| formula | space group | system | method | result |
|---|---|---|---|---|
| Zr₃NbCN₃ | Amm2 | - | PBEsol+DMFT | largest paramagnetic-state d-shell local moment at long times 0.117 μ_B; instantaneous d-shell moment (maximum over sites) 1.624 μ_B; effective mass enhancement 1.052 |
| LaIr₂SnSi | I4mm | in the unit cell of LaIr₂GeSi | DFT-r2SCAN | average DOS within approximately ±0.2 eV of the Fermi level 0.338 states/eV per atom |